Calculated properties

Ti5CuSb2 (I4/mcm) was studied in r2SCAN (remark: the magnetic order is undecided), where its magnetic moment per atom equals 0.1 μB/atom. PbLu2F8 (No. 12) was studied in r2SCAN, where its ΔEf equals -3.9 eV per atom.